{"compound": "AuAgIn₃Sn", "space_group": "Pmm2, orthorhombic", "method": "r²SCAN+SOC", "atomic volume [Å^3/atom]": 24}
{"compound": "Ge₅Si₂C", "space_group": "P3m1, trigonal", "method": "DFT (LDA)", "atomic volume [Å^3/atom]": 19}